Simulation summary

## Al substituting for In, with F added, near the a-HfO2/a-In2O3 interface, z = 6.7 Å into amorphous In2O3, with z = 0 at interface 1
HSE06 results
remark: one site in one model; one charge is only metastable; the glass itself may hold the carrier; includes a wider rearrangement of the stack; involves a charge at which the stack's own anions bond to each other; this method missed its lab check
+1/0 CTL referenced to the VBM of amorphous In2O3: 2.19 eV